We ran LAK on r2SCAN geometries on a Zn atom (bonded to 4 O; 3.71 Å from the defect) at interstitial H (charge +1; as a hydroxyl; nearest metals Ga at 2.4 Å, Ga at 2.6 Å, Zn at 2.6 Å, Zn at 2.9 Å and Ga at 3.0 Å) in low-density amorphous InGaZnO4 (5.53 g/cm³) (remark: such values missed their lab check; a learned potential made the glass; the sign means little, as η is near 1) and found that its quadrupole coupling C_Q of ⁶⁷Zn is 35.7 MHz.